{"compound": "monoclinic HfO2", "space_group": "P21/c", "system": "Cu on Hf's site, net spin 1 μB at charge -2 and 0 μB at charge -3", "method": "DFT (r2SCAN)", "remark": "such values missed their lab check", "lattice relaxation energy in charge state -2, starting from the relaxed structure of charge state -3 [eV]": 1.05, "Huang–Rhys factor on the q = -2 potential energy surface, starting from the q = -3 structure": 26, "effective mode energy in charge state -2, one-dimensional -2/-3 configuration coordinate [meV]": 33, "lattice relaxation energy in charge state -3, starting from the relaxed structure of charge state -2 [eV]": 0.94, "Huang–Rhys factor on the q = -3 potential energy surface, starting from the q = -2 structure": 26, "effective mode energy in charge state -3, one-dimensional -2/-3 configuration coordinate [meV]": 29}
{"compound": "hydroxylated α-Al2O3(0001) termination with 15.3 μ-OH/nm²", "system": "C atom (in C3H9HfO3; bonded to 3 H and O; one of 3 alike) of the adsorbed product of the step O-H* + Hf(OMe)4 → O-Hf(OMe)3* + MeOH, coverage 0.73 per nm²", "method": "r2SCAN on r2SCAN+rVV10 geometries", "remark": "the product may have lower forms", "ground-state QTAIM charge of C [e]": 0.60, "Q_Bader of C (final state, incl. core-hole charge) [e]": -0.53, "screening electrons gained by the adsorbate with the core hole (Bader count, which overstates charge transfer)": 0.12, "initial-state ΔBE(C 1s) range across like atoms (max − min) [eV]": 0.12}
{"compound": "3-atom Pt nanocluster on adsorbate-free beta-Si3N4(0001)", "system": "unreacted with the surface", "method": "r2SCAN+rVV10", "remark": "this method missed its lab check; a much lower form may have been missed; the surface is metastable, as it has a lower form", "energy of the heaped or upright form less the flat-lying form [eV]": 3.61}
{"compound": "gas-phase dissociation iPrCp → C5H4 (SMILES [C]1C=CC=C1) + iPr", "system": "parent molecule: isopropylcyclopentadienyl radical", "method": "r2SCAN-D4//ωB97X-D3(BJ)", "remark": "not checked against measurements", "bond dissociation energy at 0 K [eV]": 3.99}
{"compound": "Cl substituting for Al at the Al3Sc(111)/N-terminated TiN(111) coincidence interface", "system": "one solute atom per 0.87 nm², matched at 1:4 surface cells, rotated by 0°, TiN strained by -3.4% and -3.4%", "method": "DFT (PBEsol)", "remark": "the same calculation in r2SCAN missed its lab check; an idealized interface, with no sites tried inside the TiN; the fracture surfaces are metastable; the conductor would break within itself first", "Rice-Wang ΔW_sep per solute, solute retained on the cleaved Al3Sc surface (< 0 embrittling) [eV]": -2.29}
{"compound": "B-tantalum pentoxide", "space_group": "C2/c, no. 15", "system": "point defect Er(Ta), in the growth that favours it most, with chemical potentials relative to the elements of -8.82 eV for Er and -8.07 eV for Ta", "method": "r2SCAN with HSE06 band edges + a polaron self-interaction correction", "remark": "the guest's 4f shell is frozen; not checked against measurements", "formation energy (charge -1, Fermi level at VBM) [eV]": 5.59}
{"compound": "the reaction Rh(Me-amd)* → Rh* + Me-amd* on Al/Rh-terminated RhAl(110)", "system": "Me-amd: N,N'-dimethylacetamidinate", "method": "harmonic transition-state theory on r2SCAN+rVV10//rev-vdW-DF2", "remark": "the same calculation in rev-vdW-DF2 missed its lab check on barriers", "decadic logarithm of the forward rate coefficient in s⁻¹ at 200 °C": 12.2, "decadic logarithm of the forward rate coefficient in s⁻¹ at 300 °C": 12.3, "decadic logarithm of the forward rate coefficient in s⁻¹ at 400 °C": 12.3, "log10(k_rev/s⁻¹) at 300 °C, per site at unit coverages": 11.2}
{"compound": "In2O3 in the amorphous state", "system": "In atom (bonded to 5 O; 3.10 Å from the defect) at interstitial H (charge -1; as H on metal; nearest metals In at 1.9 Å, In at 2.0 Å, In at 2.9 Å, In at 3.1 Å and In at 3.1 Å)", "method": "HSE06 on r2SCAN geometries", "remark": "such values missed their lab check, which had only other elements; a learned potential made the glass; usually not the lowest form at this charge", "¹¹⁵In nuclear quadrupole coupling constant (C_Q) [MHz]": 332}
{"compound": "the aqueous cleavage of the Si-Si bond of Si(OSiH3)3-SiH3 (a cluster model of silicon under its native oxide) by HF2⁻", "system": "3 further explicit waters, etchant at 1 mol/L, associative path", "method": "ωB97M-V/SMD//B3LYP-D4", "remark": "this method missed its lab check; B3LYP-D4 and ωB97M-V disagree, so the saddle may be misplaced", "gas-phase electronic contribution to the activation free energy at 25 °C [kJ mol⁻¹]": -87.3, "implicit-solvent correction to the activation free energy at 25 °C [kJ mol⁻¹]": 85.0, "ZPE contribution to ΔG‡ at 25 °C [kJ mol⁻¹]": 13.4, "thermal enthalpy component of the free energy barrier at 25 °C [kJ mol⁻¹]": -3.9, "entropic barrier −TΔS‡ at 25 °C [kJ mol⁻¹]": 68.6}
{"compound": "a-InGaZnO4 (low density, 5.24 g/cc)", "system": "In atom (bonded to 5 O; to 6 O without the defect; 2.05 Å from the defect) at an O vacancy (charge +2; the missing O was bonded to 2 In and 2 Zn; nearest metals In at 2.0 Å, Zn at 2.2 Å, Zn at 2.3 Å, Ga at 3.4 Å and Ga at 3.8 Å)", "method": "HSE06 on r2SCAN geometries", "remark": "such values missed their lab check, which had only other elements; a learned potential made the glass; includes a lasting rearrangement of the glass", "¹¹⁵In nuclear quadrupole coupling constant (C_Q) [MHz]": 332}
{"compound": "H3PO4-mediated Si–N bond cleavage in the Si(NH2)2F-NHSiH3 cluster model of SiN_x in water", "system": "2 further explicit waters, etchant at 1 mol/L, associative path", "method": "LC-ωPBE-D3(BJ)/SMD//B3LYP-D4", "remark": "this method missed its lab check; probably overstates the barrier, as another protonated group would leave first; ωB97M-V's Si-N barriers are far below those from measured etch rates", "activation free energy at 25 °C (largest rise from the reactants or any earlier minimum) [kJ mol⁻¹]": 26.2, "log₁₀(k_TST/s⁻¹) per bond (25 °C, [etchant] = 1 M)": 8.2}
{"compound": "substitutional Se on the S site in freestanding 1T-SnS2 monolayer", "method": "dielectric-dependent range-separated hybrid r2SCAN", "remark": "the defect holds the carrier little better than the perfect sheet does; one charge is never the lowest in HSE06 (negative U); such values missed their lab check", "ε(0/+) − Ev [eV]": 0.37, "donor ionization energy (0/+) [eV]": 3.22, "absolute (+1/0) transition level (vacuum level = 0) [eV]": -7.66}